When Ba4HfO6 (R-3c) is calculated with r2SCAN meta-GGA, the elastic constant (C11) is 130 GPa, the elastic constant (C12) is 59.9 GPa, the elastic constant (C13) is 46.8 GPa, the elastic constant (C33) is 196 GPa, the elastic constant (C44) is 34.4 GPa and the elastic constant (C14) is 0.9 GPa.
We ran r2SCAN meta-GGA on tetragonal Cr2 Fe2 Y1 (I4/mmm) and found that its elastic constant (C11) is 134 GPa, its elastic constant (C12) is 42.4 GPa, its elastic constant (C13) is 41.4 GPa, its elastic constant (C33) is 127 GPa, its elastic constant (C44) is 54.3 GPa and its elastic constant (C66) is 69.9 GPa.
We ran r2SCAN+rVV10 on triclinic C<sub>18</sub>H<sub>14</sub>CuN<sub>8</sub> (P-1) and found that its shear modulus is 3.7 GPa, its Young's modulus is 10.0 GPa, its Poisson ratio is 0.35, its density is 1.55 g/cm³, its hydrostatic bulk modulus is 8.4 GPa and its universal anisotropy index is 12.
We ran r2SCAN+rVV10 on monoclinic Cd4 Ge1 Se6 (Cc) and found that its elastic constant (C44) is 17.8 GPa, its elastic constant (C55) is 17.1 GPa, its elastic constant (C66) is 18.1 GPa, its elastic constant (C15) is -0.5 GPa, its elastic constant (C25) is -0.9 GPa and its elastic constant (C35) is 2.1 GPa.
When NaAlSi3O8 (P-1) is calculated with r2SCAN meta-GGA, the field gradient Vzz (Na) is 1.22 ×10²¹ V/m², the field gradient's asymmetry (Na) is 0.30, the quadrupole coupling size (Na) is 3.07 MHz, the highest NQR line (Na) is 1.56 MHz, the field gradient Vzz (Al) is -0.81 ×10²¹ V/m² and the field gradient's asymmetry (Al) is 0.79.
We ran r2SCAN meta-GGA on tetragonal Cu14 Ga1 In1 (P4/mmm) and found that its nearest neighbours (Cu–Cu) is 2.49 Å, its nearest neighbours (Cu–Ga) is 2.60 Å and its nearest neighbours (Cu–In) is 2.62 Å.
When cubic Ce1 F6 Fr2 K1 (Fm-3m) is calculated with r2SCAN+U, the electron density of states mass is 0.36 m_e, the effective density of conduction states at 300 K is 5.3e+18 per cm³, the distance to the next conduction band of its spin is 0.33 eV, the distance to the conduction bottom of the other spin is 0.02 eV, the hole density of states mass is 29 m_e and the effective density of valence states at 300 K is 3.9e+21 per cm³.
When CaAu2In2 (P21/m) is calculated with r2SCAN meta-GGA, the interband ε2 (3 eV) is 9.4 and the interband ε2 (5 eV) is 4.0.
We ran r2SCAN+U on monoclinic Ge2 Mn1 O6 Zn1 (C2/c) and found that its bulk modulus is 83 GPa.
When CaNb3O6 (Immm) is calculated with r2SCAN meta-GGA, the hole mass (along b) is 0.94 m_e, the hole mass (along a) is 1.9 m_e and the hole mass (along c) is 8.4 m_e.
When YCo2P2 (P4/nmm) is calculated with r2SCAN meta-GGA, the absorption of a small sphere in water (400 to 700 nm) is 16 μm²/μm³ and the absorption of a small sphere in water (700 to 1350 nm) is 7.9 μm²/μm³.
We ran r2SCAN+rVV10 shifted to the HSE06 gap on monoclinic C<sub>4</sub>H<sub>4</sub>ClN<sub>3</sub> (P2<sub>1</sub>/c) and found that its refractive index at 589 nm (perpendicular to the bc plane) is 1.58, its refractive index at 589 nm (along b) is 1.80 and its refractive index at 589 nm (along c) is 2.03.
We ran r2SCAN meta-GGA on rhombohedral indium (R-3m) and found that its energy of formation is 0.01 eV per atom.
When cubic Mn5 Se8 (F-43m) is calculated with r2SCAN meta-GGA, the magnetisation is 0.76 T and the spin polarisation at Fermi level is 100 %.
We ran r2SCAN+U on KNaPu2Br8 (P2/m) and found that its energy above hull is 38 meV/atom and its density is 4.49 g/cm³.
When rhombohedral Br6 K2 Rb1 Tl1 (R3) is calculated with r2SCAN+rVV10, the mean Bader charge (Rb) is 0.84 e, the mean Bader charge (K) is 0.86 e, the mean Bader charge (Tl) is 1.19 e and the mean Bader charge (Br) is -0.62 e.